At the r²SCAN+rVV10 on r²SCAN geometries level, the recoil ejection of H from the surface of restructured amorphous Si3N4 with fluorine and NH (outermost H atom with 1 H-N bond to the surface, recoil along the outward surface normal, 1.16 nm² cell, 0 K) (remark: not checked against measurements; a learned potential made the glass) shows a ΔE for removal of neutral H to infinity (all atoms frozen) of 5.08 eV.
At the r²SCAN+rVV10 on r²SCAN geometries level, the recoil ejection of Cl from the surface of H/Si(100)-(2×1) (1 H per dimer atom, then H → Cl at 6.8 nm⁻²) (outermost Cl atom with 1 Cl-Si bond to the surface, recoil along the outward surface normal, 1.18 nm² cell, 0 K) (remark: the same calculation in r2SCAN missed its lab check on differences between elements' cohesive energies) shows a ΔE for removal of neutral Cl to infinity (all atoms frozen) of 4.19 eV.
At the HSE06 on r²SCAN geometries level, the recoil ejection of H from the surface of α-quartz SiO2(10-10) with 7.6 vicinal silanols per nm² (outermost H atom with 1 H-O bond to the surface, recoil along the outward surface normal, 1.31 nm² cell, 0 K) (remark: not checked against measurements) shows a ΔE for removal of neutral H to infinity (all atoms frozen) of 5.82 eV.
According to HSE06 on r²SCAN geometries, the recoil ejection of O from the surface of fluorinated α-Al2O3(0001), with 15.3 bridging F per nm² (O recoil perpendicular to and away from the surface, site 2.07 Å below the outermost atom, 4 O–Al surface bonds, cell area 1.37 nm², 0 K) (remark: not checked against measurements) has a ΔE for removal of neutral O to infinity (all atoms frozen) of 9.94 eV.